atomic Cl adlayer on Al-terminated RuAl(100), A = 1.07 nm² by r²SCAN+rVV10//rev-vdW-DF2 (remark: not checked against measurements; a forced packing, past saturation) -> E_form per adsorbate (mean, 14.9 nm⁻², Cl2(g) reference) -1.32 eV
an adlayer of CH3C on Ir(211), 1.09 nm² cell by RPBE//rev-vdW-DF2 (remark: a forced packing, past saturation) -> E_form per adsorbate (mean, 12.8 nm⁻², reference states CH4(g), H2(g)) 3.12 eV